Crystal; Case; Method; Ga–ligand Wiberg bond order (amine N donor); Lowest Ga–OH2 Wiberg bond index; Maximum gallium–water bond order (Wiberg)
[Ga(CH₅N)(H₂O)₅]³⁺(aq); "octahedral, singlet, ligand bound by 1 amine N; ligand, in any protonation state: methylamine"; ωB97M-V/SMD//B3LYP-D4 with no outer waters; 0.49; 0.38; 0.40